When outward migration of chlorine at Cu(111) (2.0 Cl per nm², outward diffusion, most stable site at 2.15–4.3 Å depth to most stable site on the surface) is calculated with r2SCAN+rVV10 on rescaled rev-vdW-DF2 geometries (remark: not checked against measurements; a whole plane shifted sideways, so it may depend on the slab's size; metastable, as a structure with a displaced host atom lies lower; the saddle leads to a state with a displaced host atom; not the effective barrier, as the route passes a lower minimum that would trap the atom), the energy of the saddle point relative to the starting site (without zero-point energy) is 0.02 eV.